Computed values

near-interface C_Si defect in SiO2/4H-SiC(11-20), mixed C/O coordination (1 C, 3 O), 2.0 Å inside a-SiO2 from interface 2; DFT-HSE06 (remark: one site in one model; includes a wider rearrangement of the stack; its depth differs with its charge; this method missed its lab check); effective U for charge state +1: 1.47 eV